First-principles data

Q: What does ωB97M-V/SMD//B3LYP-D4 give for the first transition state in the aqueous cleavage of the Si-O bond of SiF3-OSi(OH)3 (a cluster model of SiO2) by HF with acetic acid (3 further explicit waters, etchant at 1 mol/L, its parts already together, associative path; at this point: Si-F forms and H transfer)?
A: The Si-O WBO (bond to leaving group) is 0.77, the IAO-derived charge of the silicon center is 2.10 e, the IAO charge on the leaving O is -1.02 e and the Wiberg bond index of the forming Si–F bond is 0.17.